{"formula": "Y2NiGa2", "sg": "C2/m", "xc": "r²SCAN", "unscreened plasma energy of the conduction electrons [eV]": 2.95, "minimum Drude plasma frequency over polarization directions [eV]": 1.71, "ħω of the lowest plasmon [eV]": 13.77, "LSPR quality factor −ε′/ε″ (λ = 633 nm)": 0.20, "solar absorptance of an opaque sample [%]": 45, "daylight transmission at 10 nm thickness [%]": 33}
{"formula": "CaPdIn4", "sg": "Pmma", "xc": "r²SCAN", "plasma energy [eV]": 4.36, "root-mean-square Fermi velocity [×10⁵ m/s]": 7.18, "bulk resistivity × electron mean free path [×10⁻¹⁶ Ω m²]": 20.0, "lowest plasma frequency ωp [eV]": 3.84, "Drude plasma energy (maximum over directions) [eV]": 4.77, "ρλ product along the best axis [×10⁻¹⁶ Ω m²]": 18.0}
{"formula": "NiCu3", "sg": "No. 139", "xc": "r²SCAN", "color coordinate L*": 84, "CIELAB a*": -1, "yellowness (b*)": 4, "C*": 4}
{"formula": "Mg2ZrRh3", "sg": "No. 164", "xc": "r²SCAN", "wavelength of the reflectance dip [nm]": 410, "R at the reflectance dip [%]": 44}
{"formula": "Na2Ni5O10", "sg": "P-1", "xc": "r2SCAN+U shifted to the HSE06 gap", "static index of refraction (electronic only)": 2.59, "ε∞": 6.69, "refractive index at a wavelength of 589 nm": 3.41, "long-wavelength birefringence": 0.688, "birefringence (λ = 589 nm)": 1.814, "absorption threshold for vertical transitions at α = 1 μm⁻¹ [eV]": 1.99}
{"formula": "Tl2SnGeCl6", "sg": "Cm", "xc": "r2SCAN + SOC", "spin splitting of the valence band [meV]": 28, "spin splitting of the conduction band [meV]": 54, "CB spin-splitting coefficient α [eV Å]": 0.31}
{"formula": "Nb2CoNi3", "sg": "No. 194", "xc": "r²SCAN", "plasma energy [eV]": 2.85, "root-mean-square Fermi velocity [×10⁵ m/s]": 1.78, "bulk resistivity × electron mean free path [×10⁻¹⁶ Ω m²]": 11.8, "lowest plasma frequency ωp [eV]": 2.76, "Drude plasma energy (maximum over directions) [eV]": 2.90, "ρλ product along the best axis [×10⁻¹⁶ Ω m²]": 11.5}
{"formula": "ErNiP", "sg": "No. 194", "xc": "r²SCAN", "hyperbolic spectral bandwidth Δ(ħω) [eV]": 0.00, "average interband ε₂ between 800 and 2500 nm": 16}
{"formula": "Y3AuGa3Ge2", "sg": "No. 189", "xc": "r²SCAN", "mean Bader atomic volume of yttrium [Å^3]": 16.2, "mean Bader atomic volume of gold [Å^3]": 24.8, "mean Bader atomic volume of gallium [Å^3]": 19.1, "mean Bader atomic volume of germanium [Å^3]": 26.5}
{"formula": "MgRh4CuGa2", "sg": "No. 123", "xc": "r²SCAN", "DOS at the Fermi level [per eV per atom]": 0.52}
{"formula": "CsSrAlSe3", "sg": "No. 63", "xc": "r2SCAN+rVV10", "E_above_hull [meV/atom]": 77, "atomization energy per atom [eV per atom]": 4.07, "D_calc [g/cm³]": 4.02}
{"formula": "RbEu2Br5", "sg": "No. 140", "xc": "r2SCAN+rVV10", "computed smallest valence-to-conduction band separation at the same k-point [eV]": 1.12}